{"compound": "Mg2Zn2S3Te", "space_group": "P3m1", "system": "at 2 GPa", "method": "r2SCAN", "lowest zone-centre optic mode frequency (negative when imaginary) [cm⁻¹]": 37.07}
{"compound": "CaAuAs", "space_group": "P63mc", "method": "BEEF-vdW", "cell volume per atom [A^3/atom]": 23.6}
{"compound": "TlHF2", "space_group": "R-3m", "system": "+1% uniaxial strain along [0001], other dimensions held", "method": "PBEsol", "energy relative to the unstrained structure [meV/atom]": 0.219, "σ (uniaxial, tension positive) [GPa]": 0.365}
{"compound": "Na2LiAg3C6", "space_group": "R32", "system": "+2.25% uniaxial strain along [11-20], other dimensions held", "method": "DD-RSH-CAM", "computed band gap E_g [eV]": 4.47}
{"compound": "Mn2FeGe", "space_group": "F-43m", "method": "PET-OMat-S (machine-learned potential)", "remark": "without LO-TO splitting", "maximum zone-center phonon frequency (no LO-TO splitting) [cm⁻¹]": 259}
{"compound": "TeOH2", "space_group": "Pca21", "method": "DD-r2SCANH+SOC", "computed band gap E_g [eV]": 2.33}
{"compound": "RbNaTe", "space_group": "P4/nmm", "method": "HSE06", "cell volume per atom [A^3/atom]": 37.6}
{"compound": "Cr4In", "space_group": "I4/m", "method": "PBEsol", "N(E) within ~0.2 eV of E_F [states/eV per atom]": 0.823, "polycrystalline shear modulus in the Voigt-Reuss-Hill approximation [GPa]": 82.73, "isotropic Young's modulus in the Voigt–Reuss–Hill (VRH) scheme [GPa]": 219.9, "elastic constant C11 [GPa]": 300.7, "elastic constant C12 [GPa]": 185.6, "elastic constant C13 [GPa]": 146.4}
{"compound": "HfNb2CN2", "space_group": "I4mm", "method": "optB88-vdW", "computed band gap E_g [eV]": 0.00}
{"compound": "La2OsPd", "space_group": "Amm2", "method": "PET-OMat-S (machine-learned potential)", "remark": "doubtful: it relaxed to a cell whose proportions differ from the given one's by over 8%", "polycrystalline shear modulus in the Voigt-Reuss-Hill approximation [GPa]": 18.98, "isotropic Young's modulus in the Voigt–Reuss–Hill (VRH) scheme [GPa]": 52.50, "Voigt-Reuss-Hill Poisson ratio ν_VRH": 0.383, "longitudinal sound speed in the polycrystalline material [km s⁻¹]": 3.222, "transverse wave speed c_T in a polycrystalline solid [km s⁻¹]": 1.403, "Debye characteristic temperature from elastic data [K]": 161.9}
{"compound": "fluorite calcium fluoride", "method": "PBEsol", "formation energy from the elements [eV per atom]": -3.97, "experimental value": "formation enthalpy = -1214 kJ/mol, or -4.194 eV/atom (fluorspar)"}
{"compound": "TaAu3", "space_group": "P-6m2", "method": "MS2", "N(E) within ~0.2 eV of E_F [states/eV per atom]": 0.438, "average band velocity magnitude at E_F [10⁵ m/s]": 6.360}
{"compound": "ordered InP0.8Sb0.2", "space_group": "I-4", "method": "r2SCAN", "formation energy from the elements [eV per atom]": -0.33}
{"compound": "Ir5In", "space_group": "P-62m", "system": "on the lattice of Pt5In", "method": "r2SCAN", "resistivity ρ at 300 K [uOhm cm]": 38.0}
{"compound": "NbMoPd", "space_group": "P4/nmm", "system": "+1% biaxial strain in the (001) plane", "method": "HSE06", "cell volume per atom [A^3/atom]": 16.2}
{"compound": "AlB2N3", "space_group": "Cm", "system": "at 7.5 GPa", "method": "HSE06+BSE", "ground-state direct-exciton binding energy [eV]": 0.356, "energy of the first bright exciton [eV]": 4.205, "refractive index at λ = 589 nm from the Bethe–Salpeter equation": 2.308}
{"compound": "Pb3Hg3Se5Te", "space_group": "P3m1", "method": "AM05", "computed band gap E_g [eV]": 0.00}
{"compound": "K2BaTa2O7", "space_group": "I4/mmm", "method": "r2SCAN+D3(BJ)", "CBM effective mass [m_e]": 0.46}
{"compound": "Pt3Se4Te2", "space_group": "P3m1", "method": "HSE06+D3(BJ)", "elastic constant C33 [GPa]": 80.02, "elastic constant C44 [GPa]": 62.16, "Voigt-Reuss-Hill Poisson ratio ν_VRH": 0.242}
{"compound": "TiNbB2", "space_group": "Pm", "method": "RPA@r2SCAN", "NbB–TiB mixing energy (Cmcm endmembers as reference) [meV/atom]": -6.349}
{"compound": "Mg2Cd3S5", "space_group": "I-4m2", "method": "r2SCAN", "K_0 [GPa]": 61}
{"compound": "VMoN", "space_group": "P4/nmm", "system": "on the lattice of TaMoN", "method": "SG4", "N(E) within ~0.2 eV of E_F [states/eV per atom]": 0.822}
{"compound": "Zn7S4Te3", "space_group": "R3m", "method": "PBEsol", "K_0 [GPa]": 62}
{"compound": "GaAl4SbAs4", "space_group": "Imm2", "system": "at 6 GPa", "method": "PBEsol", "remark": "doubtful", "static k value": 12.0}
{"compound": "monoclinic zinc tungstate", "system": "+2% uniaxial strain along [010], other dimensions held", "method": "HSE06", "avg. NN distance r_NN [Å]": 1.863, "shortest O–neighbor distance in the first coordination shell [Å]": 1.780, "longest O–neighbour distance in the first coordination sphere [Å]": 2.154}
{"compound": "Ba2Fe2Rh2As3P", "space_group": "C2", "method": "PBEsol", "Debye characteristic temperature from elastic data [K]": 320.4}
{"compound": "ZrTiZnN", "space_group": "P2/m", "method": "optPBE-vdW", "computed band gap E_g [eV]": 0.00}
{"compound": "Cd4SSeTe2", "space_group": "Cm", "method": "r2SCAN", "lowest zone-centre optic mode frequency (negative when imaginary) [cm⁻¹]": 30.72}
{"compound": "InAl3P2As2", "space_group": "R3m", "system": "at 2 GPa", "method": "r2SCAN", "lowest zone-centre optic mode frequency (negative when imaginary) [cm⁻¹]": 52.71, "relative permittivity ε_r (electronic contribution, averaged over directions)": 8.208, "directionally averaged long-wavelength refractive index": 2.865, "birefringence Δn (n_e − n_o)": 0.027}
{"compound": "epsilon-tantalum mononitride", "space_group": "P-62m", "method": "PBEsol", "N(E) within ~0.2 eV of E_F [states/eV per atom]": 0.097}
{"compound": "Pt2Pb3Se2Te3", "space_group": "R3m", "method": "LDA", "remark": "doubtful: it includes the strain energy of another functional's geometry", "formation energy from the elements [eV per atom]": -0.23}
{"compound": "TiRhPtAl", "space_group": "I-4m2", "system": "on the lattice of TiCoPtAl", "method": "r2SCAN-L", "average band velocity magnitude at E_F [10⁵ m/s]": 3.102}